Q: What does vdW-DF3-opt1 give for ordered W0.75Mo0.25O3 in I4mm (remark: doubtful)?
A: The electron effective mass is 0.24 m_e.

Q: What does PET-OMat-S+D3(BJ) (machine-learned potential) give for BrCa4HN2 in R-3m?
A: The elastic constant C44 is 31.19 GPa, the Poisson's ratio (Hill average) is 0.220, the longitudinal speed of sound in a polycrystal is 5.799 km/s, the transverse speed of sound in a polycrystal is 3.474 km/s and the elastic Debye temperature is 439.5 K.

Q: What does r2SCAN meta-GGA give for CaS3Sn2 in P-3m1?
A: The formation energy is -1.05 eV/atom.

Task: estimate the r2SCAN meta-GGA result for Pb2SnTe4Zn in P2/m.
Answer: formation energy -0.34 eV/atom

Q: What does PET-OMat-S (machine-learned potential) give for Hg2MgSeTe2 in P3m1?
A: The formation energy is -0.46 eV/atom.

Task: estimate the r2SCAN meta-GGA result for Ca3ScNSb2 in Immm (-0.5% uniaxial strain along [010]).
Answer: calculated band gap 0.20 eV

Q: What does r2SCAN meta-GGA give for Li2SnF6 (lithium hexafluorostannate) in R3 (remark: doubtful)?
A: The hole mass (harmonic mean over directions) is 6.533 m_e.

Q: What does mTASK give for As3Br2NaO4 in Amm2 (at the lattice parameters of NaSb3O4Br2)?
A: The calculated band gap is 1.36 eV.

Q: What does HISS give for Pt3SSe3Te2 in Cm (+2% biaxial strain in the (001) plane)?
A: The density of states within about 0.2 eV of the Fermi level is 0.184 states/eV per atom.

Q: What does HSE06 hybrid DFT give for AsKN2 in Fd-3m?
A: The calculated smallest direct gap is 1.976 eV and the median energy of the optical transitions is 9.082 eV.

Q: What does SOGGA11 give for CuIr2Zr2 in C2/c (at the lattice parameters of Zr2Co2Cu)?
A: The density of states within about 0.2 eV of the Fermi level is 0.770 states/eV per atom.

Task: estimate the r2SCAN meta-GGA result for In2Ru in P4/mmm.
Answer: formation energy -0.17 eV/atom

Task: estimate the HISS result for MoCrSb4 in Cm.
Answer: magnetic moment 0.00 μB/atom

Task: estimate the r2SCAN meta-GGA result for SnC (tin monocarbide) in P63mc (uniaxial [11-20] strain of -0.8%).
Answer: electron effective mass 0.10 m_e

Task: estimate the DFT-LDA result for C12H12S4 in P21/c (pressure: 2 GPa).
Answer: hole mass (harmonic mean over directions) 0.628 m_e

Task: estimate the r²SCAN+D3(BJ) result for AuInMg2S4 in I-42m.
Answer: calculated smallest direct gap 1.581 eV

Q: What does DD-r²SCANH give for CrCsO8S2 in P-3?
A: The largest spin moment on one atom is 2.882 μB.

Task: estimate the GLLB-SC result for Ca2SiS4 in P21/m (on the lattice of Sr2SiS4).
Answer: electron effective mass 0.94 m_e

Task: estimate the r2SCAN meta-GGA result for IrLu6SeTe in P-62c.
Answer: volume 24.0 Å³/atom

Q: What does DFT-LDA give for RhTi3W2 in I4/mmm (I4/mmm atomic arrangement with 67% mixed pairs) (remark: doubtful: it includes the strain energy of another functional's geometry)?
A: The energy relative to the P4/mmm order is 12.62 meV/atom.

Q: What does GGA-PBEsol give for CsKCa2As2 in P4mm?
A: The lowest optical phonon at the zone centre (negative if imaginary) is 45.10 cm⁻¹, the mean electronic relative permittivity is 6.162, the onset of strong absorption (10 per μm) is 2.118 eV, the reflectance at 589 nm is 31.23 %, the refractive index at 589 nm is 3.470 and the extinction coefficient at 589 nm is 0.450.

Q: What does GGA-PBEsol give for AgCNSe in Pnnm ((010) biaxial strain, ε = +2.4%)?
A: The volume is 22.9 Å³/atom.

Q: What does GGA-PBEsol give for Be2Mg2Te5Zn in R3m (pressure: 0.5 GPa)?
A: The density of states within about 0.2 eV of the Fermi level is 0.251 states/eV per atom.

Task: estimate the GGA-PBEsol result for Hg6S2SeTe3 in Pmmm.
Answer: density of states within about 0.4 eV of the Fermi level 0.448 states/eV per atom